Simulation summary

We ran r²SCAN on a neutral vacant O site in Pr2Zr2O7 (Fd-3m) (remark: 4f moments left out) and found that its M_tot(with vacancy) − M_tot(pristine) is 0.00 μB.
When a neutral vacant O site in weberite-type La3TaO7 is calculated with HSE, the M_tot(with vacancy) − M_tot(pristine) is 0.00 μB.
We ran r²SCAN on a neutral vacant O site in InMoO4 (Cmmm) and found that its M_tot(with vacancy) − M_tot(pristine) is 0.00 μB.
When a neutral N vacancy in Ba3MoN4 (Pbca) is calculated with r²SCAN, the M_tot(with vacancy) − M_tot(pristine) is 1 μB.
When a neutral O vacancy in MgNi2O3(O2) (Cmcm) is calculated with r²SCAN, the M_tot(with vacancy) − M_tot(pristine) is 0.39 μB.
We ran r²SCAN on a neutral Ho vacancy in HoPtSb (F-43m) (remark: 4f moments left out) and found that its M_tot(with vacancy) − M_tot(pristine) is 0.00 μB.
When a neutral vacant Zn site in Cu4CdZnSn2S8 (P-42m) is calculated with r²SCAN, the M_tot(with vacancy) − M_tot(pristine) is 0.00 μB.
When a neutral vacant La site in LaPdSn2 (Cmcm) is calculated with r²SCAN, the M_tot(with vacancy) − M_tot(pristine) is 0.00 μB.
When a neutral vacant Ga site in CuGa5Se8 (P-42m) is calculated with r2SCAN+rVV10 (remark: unsure), the M_tot(with vacancy) − M_tot(pristine) is 0.00 μB.
We ran r2SCAN+rVV10 on a neutral vacant S site in CdIn4Sb4S (R3m) and found that its M_tot(with vacancy) − M_tot(pristine) is 0.00 μB.
We ran r²SCAN on a neutral La vacancy in LaAuAl (Pnma) and found that its M_tot(with vacancy) − M_tot(pristine) is 0.00 μB.
When a neutral vacant O site in ZnMnO3 (R-3) is calculated with r²SCAN, the M_tot(with vacancy) − M_tot(pristine) is 2 μB.